DFT results

[perturbation theory (r²SCAN)] monoclinic Al2Ca3As4 (space group #15): ε∞ (AMSET input) = 8.4
[perturbation theory (r²SCAN)] monoclinic BaSe2 (space group #15), temperature: 600, bands: hse06, carriers: electrons, doping: 19: ε∞ (AMSET input) = 6.7
[perturbation theory (r²SCAN)] trigonal Sc3Cu2AgSe6 (space group #157), temperature: 900, bands: hse06, carriers: electrons, doping: 19: ε∞ (AMSET input) = 9.9
[perturbation theory (r²SCAN)] wurtzite ZnO (space group #186): ε∞ (AMSET input) = 4.4
[perturbation theory (r²SCAN)] rhombohedral ZrI2 (space group #166), temperature: 600, bands: hse06, carriers: electrons, doping: 19: ε∞ (AMSET input) = 11.4
[perturbation theory (r²SCAN)] orthorhombic InS (space group #58): ε∞ (AMSET input) = 7.8
[perturbation theory (r²SCAN)] monoclinic HgS (space group #15), temperature: 900, bands: hse06, carriers: electrons, doping: 19: ε∞ (AMSET input) = 7.7
[perturbation theory (r²SCAN)] cubic Bi3LuSr3 (space group #198), temperature: 600, bands: hse06, carriers: electrons, doping: 19: ε∞ (AMSET input) = 13.1